Calculated properties

- Pca2_1 ZrO2 (100) slab in vacuum (6 cation layers), c as the polar axis, adsorbate-free 1×2 supercell of area 51 Å² containing 2 Dy_Zr and 1 V_O, dopants in the first cation layer from the surface: LDA on r2SCAN+rVV10 geometries (remark: not checked against measurements; the doped film is only metastable) solution energy per Dy, taking up bixbyite Dy2O3 and giving off monoclinic ZrO2 -0.008 eV per Dy, doping-induced shift of the dopant-side vacuum level relative to the far-side vacuum level -0.98 eV
- wurtzite AlN, Zr-vacancy pair (Zr_Al–V_Al), charge -1, spin 1/2, about C1 symmetry, nucleus: Zr with 5 N at 1.93 to 2.52 Å, part of the defect, 4.27 Å from the atom with the most spin: PBEsol on HSE06 geometries (remark: the isotropic part lacks core polarization) anisotropic component (A∥ − A_iso)/2 of the ⁹¹Zr hyperfine tensor -0.12 MHz
- oxidative addition reaction RuH2(PF3)3 + CH3OH → RuH3(CH3O)(PF3)3 in the gas phase: ωB97X-D3(BJ) (remark: a species has a lower, rearranged form; a species is a high-lying quintet, not what would really form) q_Hirshfeld(Ru) in the product 0.30 e
- 2H-MoTe2 (P63/mmc) with V on 3.12% of the Mo sites (4.1×10²⁰ cm⁻³), bulk layered crystal, periodic array of neutral dopants, at the undoped r2SCAN+rVV10 lattice, no spin-orbit coupling: r2SCAN on r2SCAN+rVV10 geometries (remark: the same calculation in HSE06 missed its lab check; the sampled k-points may miss some valleys) m*_opt (undoped host + jellium, same hole concentration) 1.33 m₀, unscreened ħω_p (undoped host, same hole concentration in jellium) 0.647 eV